DFT results

Ag2NiY8 (C2/m); r2SCAN; magnetic moment per atom: 0.00 μ_B/atom
MnAu2Zn8 (Immm); r2SCAN; manganese 3d density of states at the Fermi energy per eV per manganese atom: 0.70; gold 5d density of states at the Fermi energy per eV per gold atom: 0.047; zinc 3d density of states at the Fermi energy per eV per zinc atom: 0.006
Mg15Sc (P-6m2); r2SCAN; formation energy: 0.00 eV atom⁻¹
KIn3O2F6 (P-3m1); r2SCAN; ΔE_hull: 74 meV/atom; E_coh per atom: 4.13 eV atom⁻¹; theoretical density: 4.10 g/cc
Ca5(AsO4)3(O2) (P63/m); r2SCAN; formation energy: -2.37 eV atom⁻¹
CuPd2Sn (Pmma); r2SCAN; bulk modulus B_0: 154 GPa
Ra2LaCu2TaO8 (P4/mmm); r²SCAN+U; average net Bader charge per Ra atom: 1.63 e; average net Bader charge per La atom: 2.13 e; average net Bader charge per Cu atom: 1.08 e; average net Bader charge per Ta atom: 2.99 e; average net Bader charge per O atom: -1.32 e
Ca2Cu3Ga4Zn (P-4m2); r2SCAN; imaginary part of the interband dielectric function at 3 eV: 4.8; imaginary part of the interband dielectric function at 5 eV: 6.0
Ba2GaO6Pt (R-3m); r2SCAN; barium 5d density of states at the Fermi energy per eV per barium atom: 0.058; platinum 5d density of states at the Fermi energy per eV per platinum atom: 1.35; gallium 4s density of states at the Fermi energy per eV per gallium atom: 0.002; gallium 4p density of states at the Fermi energy per eV per gallium atom: 0.030; oxygen 2p density of states at the Fermi energy per eV per oxygen atom: 0.40
Ga3Ni5Si2 (Cmcm); r2SCAN; V/N: 12.3 Å3/atom
O12Sb4V (P1); r²SCAN+U; nearest-neighbour bond length d(V–O): 1.80 Å; nearest-neighbour bond length d(Sb–O): 1.88 Å
BLiP2Rb2 (C2/m); r²SCAN + SOC; spin splitting ΔE_VB: 0.00 meV; k-linear spin-splitting coefficient of the valence band: 0.00 eV Å; SOC-induced conduction-band spin splitting: 0.00 meV; conduction band spin splitting parameter α_c: 0.00 eV Å